Simulation summary

CCHCHCHCCHCHC on I/Rh(111) at an I precoverage of 3.0 atoms/nm², 1.01 nm² cell by optB88-vdW//rev-vdW-DF2 (remark: the same calculation in rev-vdW-DF2 missed its lab check on clean surfaces) -> formation energy w.r.t. CH4(g) + H2(g) 8.44 eV, ΔE_ads relative to the clean surface (positive = weaker adsorption) 0.78 eV
CH3C(O)NC adsorbed on the Ru(10-15) surface by RPBE//rev-vdW-DF2 (remark: the same calculation in rev-vdW-DF2 missed its lab check) -> formation energy referenced to gas-phase CH4, NH3, H2O and H2 4.17 eV
F on O's site in amorphous InGaZnO4, at an O site originally bonded to Zn at 1.96 Å, In at 2.03 Å, In at 2.08 Å, Fermi level at the conduction band minimum, against ½F2 and ½O2 by HSE06 (relaxed in HSE06) (remark: a learned potential made the glass; not checked against measurements; one site in one model) -> ΔE_f (charge +1) -0.67 eV
Mo(CH3C(O)CHC(CH2)O)/Mo(321) by r2SCAN+rVV10//rev-vdW-DF2 (remark: the same calculation in rev-vdW-DF2 missed its lab check) -> E_f (vs. Mo(s), CH4(g), H2O(g), H2(g)) 2.86 eV
W(C2H4)Br adsorbed on the W(110) surface by RPBE//rev-vdW-DF2 (remark: the same calculation in rev-vdW-DF2 missed its lab check) -> E_f (vs. W(s), HBr(g), CH4(g), H2(g)) 0.61 eV
OH on F/Ir(111) at an F precoverage of 13.6 atoms/nm², 1.03 nm² cell by optB88-vdW//rev-vdW-DF2 (remark: the same calculation in rev-vdW-DF2 missed its lab check on clean surfaces) -> formation energy w.r.t. H2O(g) + H2(g) -0.22 eV, ΔE_ads relative to the clean surface (positive = weaker adsorption) -0.40 eV